DFT results

We ran rev-vdW-DF2 on freestanding monolayer 2H-WSe2 with NH3 at the Se site (remark: the same atoms are lower as another defect; not checked against measurements) and found that its formation energy when neutral (from N2 gas, H2 gas and solid Se) is 1.71 eV.
When Hf_Se in free-standing monolayer 2H-MoSe2 is calculated with rev-vdW-DF2 (remark: not checked against measurements), the formation energy of the neutral defect with hcp Hf and solid Se as references is 2.51 eV.